Simulation summary

At the HSE06 level, a (110)-oriented tetragonal BaSr2Zn surface in P4/mmm, No. 123 (t_film = 11.2 Å) shows a mean density of states in a window of roughly ±0.2 eV centred on EF of 1.053 states/eV per atom.
According to PBEsol, the (10-10) surface of Ca4Pt3Ag in R-3m (5.7 Å film) has a mean density of states in a window of roughly ±0.2 eV centred on EF of 0.340 states/eV per atom.
At the r2SCAN+SOC level, a (110)-oriented cubic AuMg2Rh surface in Fm-3m, No. 225 (t_film = 8.9 Å) shows a mean density of states in a window of roughly ±0.2 eV centred on EF of 0.428 states/eV per atom.
At the r2SCAN level, a (010) film of MgNi5 (about 11 Å thick) shows a mean density of states in a window of roughly ±0.2 eV centred on EF of 0.962 states/eV per atom, a DOS spin polarization near EF of -70.46 % and a largest atomic spin magnetic moment of 0.798 μ_B.
According to r2SCAN, the (010) surface of SrMg5In6 in Cmmm (21.2 Å film) (remark: doubtful) has a mean density of states in a window of roughly ±0.2 eV centred on EF of 0.466 states/eV per atom.
According to HSE06, a (100)-oriented orthorhombic Mo3Ti surface in Cmmm, No. 65 (t_film = 9.4 Å) has a mean density of states in a window of roughly ±0.2 eV centred on EF of 0.646 states/eV per atom.
According to LDA, a (110)-oriented tetragonal GeTaTi2 surface in P4/mmm, No. 123 (t_film = 11.7 Å) has a mean density of states in a window of roughly ±0.2 eV centred on EF of 1.012 states/eV per atom.
At the HISS level, orthorhombic ordered Zr0.4Ti0.6N in Immm, No. 71 shows a mean density of states in a window of roughly ±0.2 eV centred on EF of 0.324 states/eV per atom.
At the WC level, tetragonal Mn3TaTi2 in P4/mmm, No. 123 shows a mean density of states in a window of roughly ±0.2 eV centred on EF of 0.880 states/eV per atom.
At the HSE06 level, the (100) surface of VCoNi2Si5 in Imm2 (7.6 Å film) shows a mean density of states in a window of roughly ±0.2 eV centred on EF of 0.286 states/eV per atom.
At the r2SCAN+D3(BJ) level, a two-dimensional crystal of monoclinic Hf2Se10Sn2Ta in C2/m, No. 12 (1-layer) shows a mean density of states in a window of roughly ±0.2 eV centred on EF of 0.128 states/eV per atom.
At the PBEsol level, a (010)-oriented monoclinic In2Mg surface in Cm, No. 8 (t_film = 8.4 Å) (remark: doubtful) shows a mean density of states in a window of roughly ±0.2 eV centred on EF of 0.430 states/eV per atom.
According to r2SCAN, a (010)-oriented monoclinic Bi5TeY6 surface in C2/m, No. 12 (t_film = 13.2 Å) has a mean density of states in a window of roughly ±0.2 eV centred on EF of 0.342 states/eV per atom.
At the HSE06 level, a (10-11)-oriented rhombohedral CuNi surface in R-3m, No. 166 (t_film = 4.3 Å) shows a mean density of states in a window of roughly ±0.2 eV centred on EF of 0.275 states/eV per atom, a DOS spin polarization near EF of -12.75 % and a largest atomic spin magnetic moment of 1.095 μ_B.
According to r2SCAN+D3(BJ)-ATM, the (100) surface of Y5SnS4 in I4/m (13.3 Å film) (remark: doubtful) has a mean density of states in a window of roughly ±0.2 eV centred on EF of 0.449 states/eV per atom.
According to HSE06, a (001)-oriented orthorhombic AlCu5Ni6 surface in Immm, No. 71 (t_film = 5.3 Å) has a mean density of states in a window of roughly ±0.2 eV centred on EF of 0.501 states/eV per atom.
According to PBEsol, a (110)-oriented tetragonal Au3Mg2Ti surface in P4/mmm, No. 123 (t_film = 6.7 Å) has a mean density of states in a window of roughly ±0.2 eV centred on EF of 0.692 states/eV per atom and a largest atomic spin magnetic moment of 0.291 μ_B.
At the HISS level, a (100)-oriented orthorhombic Bi2GeRh3 surface in Cmc2_1, No. 36 (t_film = 5.8 Å) shows a mean density of states in a window of roughly ±0.2 eV centred on EF of 0.483 states/eV per atom.
At the HSE06 level, a (110)-oriented orthorhombic CoHfNiZr surface in Amm2, No. 38 (t_film = 3.8 Å) shows a mean density of states in a window of roughly ±0.2 eV centred on EF of 0.647 states/eV per atom.
According to rMS-RPBEl, the (100) surface of Ti5As2S in Pbam (10.2 Å film) has a mean density of states in a window of roughly ±0.2 eV centred on EF of 0.891 states/eV per atom.
According to r2SCAN, the (110) surface of RhAuGa3 in C2/m (13.1 Å film) has a mean density of states in a window of roughly ±0.2 eV centred on EF of 0.319 states/eV per atom.
At the optB88-vdW level, a (11-20) film of SrAl (about 9 Å thick) shows a mean density of states in a window of roughly ±0.2 eV centred on EF of 1.042 states/eV per atom.
At the r2SCAN+SOC level, Sc2Hf2N3 in C2/m shows a mean density of states in a window of roughly ±0.2 eV centred on EF of 0.290 states/eV per atom.
At the r2SCAN level, a (110)-oriented cubic Nb3Rh surface in Fm-3m, No. 225 (t_film = 4.5 Å) shows a mean density of states in a window of roughly ±0.2 eV centred on EF of 0.824 states/eV per atom.